DFT results

[hybrid DFT (HSE06)] 4H-SiC, platinum interstitial (Ptᵢ) (remark: a lower state may be missing; a further charge may be stable; this method missed its lab check): highest thermodynamically stable charge state = 2 e, minimum stable charge q_min = 0.00 e
[harmonic transition-state theory on rev-vdW-DF2] CCCHCHCHCC(ads) → CCCHCCHCC(ads) + H(ads) on the Ru(101̄5) surface (remark: this method missed its lab check on barriers): log10 of the rate constant of the forward reaction in s⁻¹ at 200 °C = 2.3, log10 of the rate constant of the forward reaction in s⁻¹ at 300 °C = 4.2, log10 of the rate constant of the forward reaction in s⁻¹ at 400 °C = 5.5, log10 of the reverse rate constant in s⁻¹ at 300 °C, per site at unit coverages = 1.5
[ωB97M-V//ωB97X-D3(BJ)] S atom loss from gaseous IrS₃ to form IrS₂ (remark: not checked against measurements; spin-contaminated): bond dissociation energy (BDE) at 0 K = 3.62 eV
[ωB97M-V//ωB97X-D3(BJ)] bond scission in a free Nb(SH)₄ molecule to form Nb(SH)₃ and SH (remark: not checked against measurements): bond dissociation energy (BDE) at 0 K = 3.40 eV
[ωB97M-V//ωB97X-D3(BJ)] process e⁻ + GaH₃(PH₃) → GaH₃⁻ + PH₃ (DEA, gas phase) (remark: not checked against measurements): Eth (thermochemical, 0 K) = 0.18 eV
[HSE06-D3(BJ)//r2SCAN+rVV10] amorphous TiO2 with 4.1 OH per nm², tricarbonyl(1,3-cyclohexadiene)ruthenium adsorbed, 1.46 nm² cell (remark: not checked against measurements; one patch of a glass that a learned potential made): adsorption energy for molecular (undissociated) adsorption, negative if favourable = -1.12 eV
[r2SCAN + SOC] Rh₅Sc₃B₂ (P4/mbm), r²SCAN geometry: resistivity–mean free path product for transport along a, constant-λ approximation = 29.8 ×10⁻¹⁶ Ω m², ρ₀λ product along c (constant mean free path approximation) = 10.2 ×10⁻¹⁶ Ω m², ρλ (constant λ, from direction-averaged σ) = 18.1 ×10⁻¹⁶ Ω m²
[PBE0-D3(BJ)//ωB97X-D3(BJ)] Cl⁺ fragment ion production via e⁻ + ZrCl₂(NH₂)₂ → ZrCl(NH₂)₂ + Cl⁺ + 2e⁻ in the gas phase (remark: not checked against measurements): Eth (thermochemical, 0 K) = 18.01 eV
[r2SCAN + SOC + Boltzmann transport] SnP (I4mm) (remark: the same calculation in r2SCAN missed its lab check): phonon-limited electrical resistivity along a at 673 K = 14.7 uOhm cm, ρc(673 K), phonon-limited = 113 uOhm cm, ρph,avg at 673 K (average over directions) = 20.7 uOhm cm
[DFT (r2SCAN)] Si substituting for Mo at the Σ5 (310)[001] symmetric tilt grain boundary in bcc Mo, uniaxial tensile strain along the GB normal at 0 K with fixed transverse dimensions, one silicon atom per 0.31 nm² of GB, bicrystal of 52 sites, 5.2 Å wide at its narrowest, 13 Å between GBs, strain measured from the undoped bicrystal's length: distance between the Mo-Mo neighbours that the load stretches most (at the highest stress) = 3.41 Å, radius of the largest void, to the nearest nucleus (at the highest stress) = 2.4 Å, largest lateral slip between neighbouring atoms (at the highest stress) = 0.3 Å
[DFT (r2SCAN)] Al₇GaN₈ (Cm), tantalum on the gallium site (TaGa), alloy with ordered site occupancies: minimum Ta–N interatomic distance in charge state +2 = 1.95 Å, magnitude of the Ta displacement from its lattice site for defect charge +2 = 0.05 Å, minimum Ta–N interatomic distance in charge state +1 = 1.97 Å, magnitude of the Ta displacement from its lattice site for defect charge +1 = 0.17 Å, minimum Ta–N interatomic distance in charge state 0 = 2.04 Å, magnitude of the Ta displacement from its lattice site for defect charge 0 = 0.31 Å
[ωB97M-V/SMD//B3LYP-D4 with no outer waters] inner-sphere complex formation in water ([Ga(H₂O)₆]³⁺ + Br⁻ ⇌ [GaBr(H₂O)₅]²⁺ + H₂O) (remark: this method missed its lab check; the method's mean absolute error on like measurements is 8.1 log units): common logarithm of the equilibrium binding constant at 25 °C = 8.2, ΔrG⦵(25 °C) = -47.0 kJ mol⁻¹
[scalar-relativistic r2SCAN] an isolated pair of neutral Na and Cl atoms, lowest electronic state found: energy of the highest occupied orbital at an internuclear distance of 0.125 Å = -3.72 eV, energy of the highest occupied orbital at an internuclear distance of 0.15 Å = -4.02 eV, energy of the highest occupied orbital at an internuclear distance of 0.2 Å = -4.46 eV, energy of the highest occupied orbital at an internuclear distance of 0.25 Å = -4.65 eV, energy of the highest occupied orbital at an internuclear distance of 0.3 Å = -4.56 eV, energy of the highest occupied orbital at an internuclear distance of 0.35 Å = -5.06 eV
[scalar-relativistic r2SCAN] isolated system of one neutral vanadium atom and one neutral lead atom, lowest state identified, spin-unrestricted SCF: spin-squared expectation value ⟨S²⟩ at 1.3 Å = 4.44, spin-squared expectation value ⟨S²⟩ at 1.4 Å = 4.26, spin-squared expectation value ⟨S²⟩ at 1.5 Å = 4.16, spin-squared expectation value ⟨S²⟩ at 1.6 Å = 4.14, spin-squared expectation value ⟨S²⟩ at 1.8 Å = 4.14, spin-squared expectation value ⟨S²⟩ at 2 Å = 4.40
[ωB97M-V//ωB97X-D3(BJ)] gas-phase dissociation GaMe3(NH3)⁺ → GaMe3⁺ + NH3 (remark: not checked against measurements): dissociation energy at 0 K = 1.42 eV
[PBEsol ΔSCF on r2SCAN+rVV10 geometries] clean (100)-oriented TiN surface, N atom (in N2; bonded to N, and to Ti of the surface) of reacted N2O (split into N2 (on Ti) and O (on Ti)), θ = 0.86 nm⁻² (remark: its lab check passed, but had no case like this; other products may be lower): N 1s BE (vs. EF, one-point calibration to experiment) = 400.34 eV, ΔEB(N 1s) relative to the substrate line = 2.91 eV
[PBE0-D3(BJ)/SMD//B3LYP-D4 with 12 explicit outer waters] complexation equilibrium [CrF₄(H₂O)₂]⁻(aq) + F⁻(aq) ⇌ [CrF₅(H₂O)]²⁻(aq) + H₂O (remark: the same calculation in ωB97M-V/SMD missed its lab check; the method's mean absolute error on like measurements is 2.2 log units): common logarithm of the equilibrium binding constant at 25 °C = -2.3
[a collision-limit estimate on ωB97M(2)//PBE0-D3(BJ)] the gas-phase reaction TiCp2Me2 → TiCpMe2 + Cp (remark: not checked against measurements): maximum possible log10 k∞ at 200 °C, k∞ in s⁻¹ = -15.7, maximum possible log10 k∞ at 300 °C, k∞ in s⁻¹ = -9.1, maximum possible log10 k∞ at 400 °C, k∞ in s⁻¹ = -4.5
[DFT (r2SCAN)] non-crystalline In–Ga–Zn oxide with [In]:[Ga]:[Zn] = 10:1:1, O atom (bonded to 3 In; 3.83 Å from the defect) at interstitial H (charge +1; as a hydroxyl; nearest metals In at 2.6 Å, In at 2.7 Å, In at 2.7 Å, Ga at 2.9 Å and In at 3.0 Å) (remark: such values missed their lab check; a learned potential made the glass): C_Q(¹⁷O) = 2.23 MHz, η (EFG) = 0.36
[ωB97M(2)//PBE0-D3(BJ)] gas-phase reaction Al(N(CH3)2)(CH3)2 → Al(CH3N)(CH3)2 + CH3 (remark: not checked against measurements): molar reaction enthalpy at 298 K = 372.7 kJ mol⁻¹
[HSE06 (relaxed in HSE06)] amorphous indium gallium zinc oxide (In:Ga:Zn = 1:2:1 in atomic ratio) with interstitial hydrogen, 171-atom model no. 1, EF = E_CBM, chemical potential from ½H₂ (remark: a learned potential made the glass; the activation energy is too high, to judge by measurements): E_f + Em (lowest formation energy, long-range migration barrier), q = +1 = 0.57 eV
[PBE0-D3(BJ)] gas-phase reaction PF3 + NH3 → PF2(NH2) + HF (remark: not checked against measurements): enthalpy change of the reaction at 298 K = 42.1 kJ mol⁻¹, ΔrS(298 K, 1 bar) = 8 J/(mol K)
[ωB97M-V//ωB97X-D3(BJ)] the gas-phase dissociative electron attachment e⁻ + Nb(OEt)4 → Nb(OEt)3⁻ + OEt (remark: not checked against measurements; a structure keeps a stray imaginary mode): Eth (thermochemical, 0 K) = 3.74 eV
[HISS] bixbyite In₂O₃ (Ia3̄), bismuth on the indium site (BiIn), indium site having 6 oxygen neighbours, mean distance 2.19 Å, excess of spin-up over spin-down worth 0 μB at charge +2 and 1 μB at charge +1, charge +2 relaxed to a metastable form (remark: from an extrapolated curve; such barriers missed their lab check, and real ones can be far lower): ΔEb for electron capture, q = +2 (classical, from potential energy curves along the configuration coordinate) = 0.01 eV, Marcus-theory energy barrier to electron capture, initial charge +2 = 0.00 eV